DFT results

r²SCAN predicts that a B-for-Si substitution in MoSi2 in I4/mmm, No. 139 (remark: not checked against measurements) has a formation energy relative to the most stable B site in the extreme Mo-rich limit, where a native defect has zero formation energy of 0.00 eV, a formation energy relative to the most stable B site in the extreme Si-rich limit, where a native defect has zero formation energy of 0.90 eV and an E_f − E_f,min for B sites at mid-range chemical potentials of 0.00 eV. r²SCAN predicts that an In atom (bonded to 5 O at 2.04 to 2.20 Å) in amorphous In-Ga-Zn oxide (In:Ga:Zn = 5:1:6) (defect-free, quenched sample 4) (remark: such values missed their lab check, which had only other elements; a learned potential made the glass) has a ¹¹⁵In quadrupole coupling C_Q (eQV_zz/h) of -141 MHz and a quadrupole asymmetry parameter η of 0.82. binary-encounter-Bethe (BEB) theory on Hartree-Fock orbitals with an ωB97M-V threshold predicts that gaseous ZnMe(dmp) (name: (3-dimethylaminopropyl)(methyl)zinc) (remark: not checked against measurements) has a Maxwellian-averaged ionization rate coefficient at an electron temperature of 2 eV of 6.2e-16 m³/s, a Maxwellian-averaged ionization rate coefficient at an electron temperature of 3 eV of 4.4e-15 m³/s, a Maxwellian-averaged ionization rate coefficient at an electron temperature of 5 eV of 2.7e-14 m³/s and a Maxwellian-averaged ionization rate coefficient at an electron temperature of 10 eV of 1.4e-13 m³/s. PW6B95-D3(BJ)//ωB97X-D3(BJ) gives the reactant complex of the gas-phase reaction MoF6 + Si(NH2)4 → Mo(NHSi(NH2)3)F5 + HF (singlet; second reactant: a molecular model of an amino group; surface modeled: silicon nitride) (remark: not checked against measurements) a H(298 K) − ΣH(free reactants, 298 K) of -65.5 kJ mol⁻¹. CCSD(T)//ωB97X-D3(BJ) predicts that the SeI + I⁺ + 2e⁻ channel in the electron ionization of gas-phase SeI2 (remark: not checked against measurements) has a thermodynamic energy threshold E_thr at 0 K of 11.71 eV. transition-state theory on rev-vdW-DF2//r²SCAN+rVV10 gives MoO2Cl2 adsorbed on a full inhibitor layer of 1,3-dimethylimidazol-2-ylidene (bound by IMe → C5H7N2* + ½ H2; 2.6 per nm²), less one molecule per cell, on pristine Mo(110) (1.54 nm² surface unit cell, gas-phase pressure of 10 Pa) (remark: not checked against measurements; its electronic state is in doubt; with estimated vibrations) a base-10 logarithm of the equilibrium fractional coverage of the intact adsorbate at 400 °C, without reactions of 0.0. r²SCAN+rVV10//rev-vdW-DF2 predicts that the reaction Al(Me-amd)Cl* → Al(Me-amd)* + Cl* on Al-terminated RuAl(100) (Me-amd: N,N'-dimethylacetamidinate) (remark: the same calculation in rev-vdW-DF2 missed its lab check; the top lies below the separated reactants or products) has an activation barrier relative to the adsorbed reactant of 0.39 eV. r²SCAN+rVV10 predicts that one Kr atom in amorphous SiOCN with 11% H (modelled as Si40O40N18C10H14) (at one cell's lowest site, centred 2.85 Å from the nearest atom of the undisturbed glass, closest contact Kr to H 2.85 Å, at rest) (remark: the glass is a bond-switching model) has a Kr Bader charge of 0.01 e, a largest single-atom displacement of the glass network of 0.05 Å and a strain energy of the glass network of 0.01 eV. transition-state theory on r²SCAN+rVV10 predicts that the reaction O-H* + Ru(chd)(CO)3 → O-Ru(CO)3(chd·H)* (Ru(chd)(CO)3 = tricarbonyl(1,3-cyclohexadiene)ruthenium) at a full inhibitor layer of acetic acid (bound by AcOH + OH* → C2H3O2* + H2O; 0.7 per nm²) on methylated amorphous SiO2 with 2.8 × 10¹⁴ Si-CH3/cm² and 1.4 × 10¹⁴ OH/cm² (SiOCH model) (1.45 nm² surface unit cell, gas-phase pressure of 10 Pa) (remark: not checked against measurements; a higher saddle may lie on the way; an unconfirmed saddle; one patch of a glass that a learned potential made; the product can fall back, so it assumes a further step that takes 1 s; the slab may have a lower form; with estimated vibrations) has a log₁₀ of the net reaction rate per surface site (s⁻¹) at 150 °C, side reactions ignored of -39.2, a log₁₀ of the net reaction rate per surface site (s⁻¹) at 250 °C, side reactions ignored of -34.7 and a log₁₀ of the net reaction rate per surface site (s⁻¹) at 350 °C, side reactions ignored of -31.7. ωB97M(2)//ωB97M-V predicts that the gas-phase reaction Mo(NtBu)2(OtBu)2 → Mo(NtBu)2(OH)(OtBu) + Me2C=CH2 (remark: not checked against measurements) has a one-step activation enthalpy at 298 K of 232.1 kJ mol⁻¹. HSE06 on r²SCAN geometries gives an O atom (bonded to 1 In, 1 Ga and 2 Zn; 3.09 Å from the defect) at an O vacancy (charge +2; the missing O was bonded to 2 In and 1 Zn; nearest metals Zn at 2.0 Å, In at 2.5 Å, In at 2.6 Å, Zn at 2.8 Å and Zn at 3.0 Å) in a-InGaZnO4 cooled at a rate of 270 × 10¹² K/s (remark: such values missed their lab check; a learned potential made the glass; includes a lasting rearrangement of the glass) a ¹⁷O quadrupole coupling C_Q (eQV_zz/h) of 2.31 MHz. r²SCAN with spin–orbit coupling + Boltzmann transport with a constant mean free path gives LaRuSi in P4/nmm (r2SCAN structure) (remark: the same calculation in r2SCAN missed its lab check; a component's sign depends on the scattering that is assumed) a 295 K ordinary Hall coeff. (low field, B along a, − for electrons, + for holes) of 0.335 ×10⁻¹⁰ m³/C, a RH (ordinary, B → 0, B ∥ c, T = 295 K, negative if electron-like) of 2.52 ×10⁻¹⁰ m³/C and a directionally averaged low-field Hall coefficient R0 at T = 295 K of 1.06 ×10⁻¹⁰ m³/C. r²SCAN+rVV10 gives the 4-formula-unit SrTiO3 perovskite supercell with 1 La substituted for Sr and 1 Al for Ti (lowest arrangement found, (110) film at -2% biaxial strain, space group Pm, pseudocubic axes a ≤ b) (remark: not checked against measurements; for one orientation of the dopants; the cell is polar, so this may be a frozen ferroelectric's response; its symmetry isn't settled; omits the quantum motion that keeps real SrTiO3 non-polar; includes local shifts around the defects) a P_ion (formal charges) of 1.5 μC cm⁻². DD-r²SCAN + one-dimensional multiphonon theory with HSE06 coupling predicts that Mo at an interstitial site in 4H-SiC in P6_3mc, No. 186 (total magnetization (μB): 3 for q = +3, 2 for q = +2) (remark: the spin is unsure; the repulsion is overstated; such values missed their lab check badly, and real capture can be far faster) has a direct MPE hole capture cross section at room temperature (initial charge +2) of 1.3e-20 cm². rev-vdW-DF2 predicts that atomic Ti adsorbed on Si/Ti-terminated C54-TiSi2(131) (axes a < b < c) has a smallest bond length between Ti of the adsorbate and Si of the surface of 2.36 Å and a d_min(Ti_ads-Ti_surf) of 2.76 Å. ωB97M-V//r²SCAN+rVV10 gives the etch step (*Si)2(*SiH)SiH + HCl(g) → (*Si)2SiHCl + *SiH2 (HCl breaking the Si-Si dimer bond) on (2×1)-reconstructed Si(100) carrying one H on every dimer atom (1.18 nm^2 surface supercell) (remark: r2SCAN+rVV10 missed its lab check on barriers) an intrinsic activation energy (relative to the adsorbed reactant) of 1.51 eV, an ETS relative to the separated reactants of 1.36 eV, a reverse barrier of 2.38 eV and an overall barrier height, max(Ej − Ei) for state j after state i of 1.51 eV. rev-vdW-DF2 predicts that adsorbed cyclo-CCCH2CHCCCHCH2 on the (211) surface of rhodium has a smallest bond length between C of the adsorbate and Rh of the surface of 2.06 Å and a d_max(C-C) within the adsorbate of 1.54 Å. r²SCAN+rVV10 gives the etch step *HfCl3 + HCl(g) → *HfCl3-Cl + H (on 1 O) (HCl splitting its H-Cl bond) on chlorinated m-HfO2(-111) with 2.3 terminal and 6.9 bridging Cl per nm² (1.31 nm^2 surface supercell) (remark: not checked against measurements; includes the strain of a crowded layer) an adsorption energy before reaction (negative if bound) of -0.28 eV and a ΔE from the separated reactants to the product of 0.92 eV. ωB97M-V/C-PCM//B3LYP-D4 gives the aqueous cleavage of the Si-O bond of Si(CH2NH2)(OH)2-OSiH3 (a cluster model of a low-k film or a silane's monolayer) by acid hydrolysis with H3O⁺ (3 additional explicit water molecules, 1 M etchant, associative mechanism) (remark: this method missed its lab check; in ωB97M-V/SMD it lies below a neighboring minimum, so is no barrier from that side) a free energy of TS1 with respect to the isolated reactants at 25 °C (Si–O formation with 2 H transfers) of -15.7 kJ mol⁻¹ and a Gibbs free energy of TS2 (Si–O bond cleavage with H transfer) relative to the separated reactants at 25 °C of -13.8 kJ mol⁻¹. HSE06 on r²SCAN+rVV10 geometries predicts that Si in place of Al at the 180° domain wall on (21-30) in wurtzite AlN (an IDB* with a kink every 2½ cells, whose step moves those kinks, charge +1, one defect per 123 Å² of wall) (remark: not checked against measurements) has an Eb of the pristine domain wall (same wall area) of 1.497 eV. binary-encounter-Bethe (BEB) theory on Hartree-Fock orbitals with an ωB97M-V threshold gives gaseous C(OH)2 (name: dihydroxocarbon) (remark: not checked against measurements) a total electron-impact ionization cross section Q_ion(10 eV) of 0.0145 Å², a total electron-impact ionization cross section Q_ion(12 eV) of 0.234 Å², a total electron-impact ionization cross section Q_ion(15 eV) of 0.567 Å², a total electron-impact ionization cross section Q_ion(20 eV) of 1.31 Å², a total electron-impact ionization cross section Q_ion(30 eV) of 2.89 Å² and a total electron-impact ionization cross section Q_ion(50 eV) of 4.47 Å². r²SCAN-D4/SMD//B3LYP-D4 predicts that the aqueous cleavage of the Si-N bond of Si(OH)-NH at a corner of the cage Si4(NH)6, whose other corners bear H (a cluster model of silicon nitride) by acid hydrolysis with H3O⁺ (3 further explicit waters, etchant at 1 mol/L, associative path) (remark: this method missed its lab check; the change with temperature is unreliable; ωB97M-V's Si-N barriers are far below those from measured etch rates) has a base-10 logarithm of the per-bond Eyring rate in s⁻¹ at 80 °C and an etchant concentration of 1 mol L⁻¹ of 9.5 and a base-10 logarithm of the per-bond Eyring rate in s⁻¹ at 160 °C and an etchant concentration of 1 mol L⁻¹ of 9.5. GGA-PBEsol predicts that wurtzite GaN alloyed with Y at 50% of the cation sites (stress-free, Ga24Y24N48 SQS supercell, one configuration, monodomain) (remark: not checked against measurements) has an elastic tensor component C11 of 181 GPa, an elastic tensor component C12 of 119 GPa, an elastic tensor component C13 of 111 GPa, an elastic tensor component C33 of 154 GPa and an elastic tensor component C44 of 63 GPa. PBEsol on r²SCAN geometries gives Mn_Al at the (110) APB in NiAl in Pm-3m, No. 221 (shift vector 1/2[1-11], laterally offset from the ideal fault structure) (remark: not checked against measurements) a segregation energy at the site closest to the fault plane (negative = bound) of -0.080 eV. r²SCAN gives an O atom (neighbours Ga at 1.78 Å (which has 3 O), Zn at 1.93 Å (4 O), Zn at 1.99 Å (4 O); 2.95 Å from the defect) at an O vacancy (charge +1; the missing O was bonded to 2 Ga and 1 Zn; nearest metals Ga at 1.7 Å, Ga at 1.7 Å, Zn at 2.2 Å, Zn at 2.7 Å and Zn at 3.6 Å) in amorphous Ga-Zn oxide (Ga:Zn = 1:2) (remark: not checked against measurements; a learned potential made the glass; this form is never the stable one in HSE06) a contact hyperfine parameter for O-17 of -20.5 MHz, a smallest-magnitude principal value of the ¹⁷O hyperfine tensor of -8.4 MHz, a ¹⁷O HFC tensor principal value of intermediate magnitude of -8.8 MHz and a ¹⁷O hyperfine principal value (largest in magnitude) of -44.3 MHz. r²SCAN+rVV10 predicts that the reaction [C6H6N]* + Hf(NMe2)4 → NMe2* + [C6H6N]Hf(NMe2)3 (Hf(NMe2)4 = tetrakis(dimethylamido)hafnium) at a full inhibitor layer of aniline (bound by aniline + OH* → C6H6N* + H2O; 3.6 per nm²), less one molecule per cell, on wurtzite CoO(0001) with 5.7 bridging OH per nm² (a model of cobalt's native oxide) (1.40 nm² cell) (remark: not checked against measurements; in the adsorbed product the ligand only bridges to the surface) has a reaction energy to the adsorbed products, relative to the separated reactants of -1.15 eV. GGA-PBEsol gives wurtzite AlN alloyed with B at 16.7% of the cation sites ((0001) film, -3% biaxial strain, one Al40B8N48 SQS) (remark: the same calculation in HSE06 missed its lab check) a calculated bandgap energy (counting any defect levels) of 4.49 eV. HSE gives interstitial O near the interface of amorphous SiO2 on amorphous InGaZnO4 (1.6 Å into the amorphous SiO2 from interface 2, bonded to 2 O at charge +2, bonded to 2 Si at charge -2) (remark: one site in one model; a metastable level; the defect moves or rebonds away from this site; not converged with the cell's size; this method missed its lab check) an ε(0/-1) − E_VBM, a-InGaZnO4 of 2.48 eV, a (0/-1) charge transition level below the CBM of amorphous InGaZnO4 of 0.14 eV, an ε(0/-1) − E_VBM, a-SiO2 of 3.53 eV, a (0/-1) charge transition level below the CBM of amorphous SiO2 of 3.94 eV, an ε(-1/-2) − E_VBM, a-InGaZnO4 of 1.88 eV and a (-1/-2) charge transition level below the CBM of amorphous InGaZnO4 of 0.74 eV. LAK on r²SCAN geometries gives an In atom (bonded to 5 O; 3.96 Å from the defect) at an O vacancy holding one H (charge -1; as H on metal; the missing O was bonded to 2 In, 1 Ga and 1 Zn; nearest metals Ga at 1.8 Å, In at 1.9 Å, Zn at 2.6 Å, In at 3.0 Å and Ga at 3.6 Å) in amorphous oxide with a metal composition of In:Ga:Zn = 1:3:2 (remark: such values missed their lab check, which had only other elements; a learned potential made the glass; it may ionize in a larger cell; metals trap two of the electrons, and in HSE06 such forms are almost never as stable as charge +1) a ¹¹⁵In quadrupole coupling C_Q (eQV_zz/h) of -244 MHz. transition-state theory on r²SCAN+rVV10 predicts that the reaction O-H* + HfCl4 → O-HfCl3* + HCl at a full inhibitor layer of aniline (bound by aniline + OH* → C6H6N* + H2O; 3.9 per nm²), less one molecule per cell, on amorphous Ta2O5 with 4.7 OH/nm² (1.27 nm² surface unit cell, gas-phase pressure of 10 Pa) (remark: not checked against measurements; one patch of a glass that a learned potential made; the slab has a lower form; with estimated vibrations) has a log₁₀ of the net reaction rate per surface site (s⁻¹) at 150 °C, side reactions ignored of 2.5, a log₁₀ of the net reaction rate per surface site (s⁻¹) at 250 °C, side reactions ignored of 2.1 and a log₁₀ of the net reaction rate per surface site (s⁻¹) at 350 °C, side reactions ignored of 1.7. LAK + Boltzmann transport with a constant mean free path predicts that Pd5SnP in P4/mmm, No. 123 (DFT-r2SCAN optimised crystal structure) (remark: not checked against measurements) has a transverse orbital magnetoresistance ratio averaged over three axes for field times mean free path of 100 T nm of 0.97 %, a transverse orbital magnetoresistance ratio averaged over three axes for field times mean free path of 1000 T nm of 36 %, a three-axis-averaged longitudinal orbital magnetoresistance at Bλ = 100 T·nm of 0.59 % and a three-axis-averaged longitudinal orbital magnetoresistance at Bλ = 1000 T·nm of 18 %. r²SCAN+rVV10 predicts that the etch step *W + *Br → WBr(g) (the W is an adatom, and takes Br from the terrace) on (110) surface of tungsten carrying 0.9 Br per nm² on the terrace (1.13 nm^2 surface supercell) (remark: not checked against measurements; a higher saddle may lie on the way) has an activation barrier of 0.48 eV and a reverse barrier from the adsorbed products of 0.12 eV.